First-principles data

According to EAM (force field), the Mo10Ta(100) surface (C2/m) (16.8 Å film) has a surface energy of 2.58 J/m2.
At the WC level, the AlCuCr(101) surface (P4/nmm) (8.3 Å film) shows a D(E) averaged from about 0.2 eV below to about 0.2 eV above EF of 0.620 states/eV per atom.